First-principles data

Nb2N (P-31m), cadmium diffusion via vacancies, occupying the Nb lattice site, associated with a missing Nb atom by r2SCAN (remark: not checked against measurements; activation energies built on it missed their lab check) => activation energy for migration within the (001) plane 3.40 eV, upper limit on the migration energy for diffusion in all three dimensions 3.84 eV, maximum saddle-point energy of the dopant-moving jumps, with the lowest dopant–vacancy pair as zero 0.93 eV
β-Si3N4(0001) with 6.0 NH2/nm² and 6.0 NH/nm², band of the Si-N stretch of NH2 bonded to Si (mixed with the motion of the slab's own bonds; 2 modes per cell) at the reacting site after the step N-H* + Ru(EtCp)(dmpd) → N-Ru(EtCp)* + Hdmpd (dmpd = 2,4-dimethylpentadienyl), in-plane cell area of 1.5 nm² by PBEsol (remark: such values missed their lab check in r2SCAN+rVV10; the product may have lower forms) => harmonic freq. (intensity-weighted avg.) 851 cm-1
m-HfO2, indium incorporated on the hafnium sublattice paired with sulfur incorporated on the oxygen sublattice, defect charge +3, O site with CN = 4, host d(O–Hf) = 2.14–2.25 Å by r2SCAN (remark: such values missed their lab check) => O 1s XPS binding energy shift from the pristine host (initial-state approximation, one atom 5.7 Å away from the defect center) 0.78 eV
amorphous Ga-Zn oxide (Ga:Zn = 1:2), Zn atom (bonded to 5 O; to 4 O without the defect; 3.94 Å from the defect) at an O vacancy (charge +2; the missing O was bonded to 2 Ga and 2 Zn; nearest metals Zn at 2.1 Å, Ga at 2.5 Å, Ga at 2.6 Å, Ga at 2.6 Å and Zn at 2.7 Å) by r2SCAN (remark: not checked against measurements; a learned potential made the glass; without the cell's charged background, about 0.2 eV higher per unit of positive charge; with the core hole its sign may differ) => Zn 1s binding energy shift in the initial-state approximation, relative to the Zn mean in the pristine film 0.21 eV, initial-state Zn 1s core-level shift (CLS) from the same atom's binding energy in the pristine structure 0.07 eV